We ran r2SCAN meta-GGA on Mg2InO4 (Fd-3m) and found that its formation energy per atom is -2.13 eV/atom.
We ran r2SCAN+rVV10 on ErYO2(SeO4) (P21/m) and found that its formation energy per atom is -2.64 eV/atom.
We ran r2SCAN meta-GGA on Mg3IrO6 (Ia-3) and found that its formation energy per atom is -2.06 eV/atom.
We ran r2SCAN+rVV10 on ScMo2Co3Ge3 (Imm2) and found that its formation energy per atom is -0.36 eV/atom.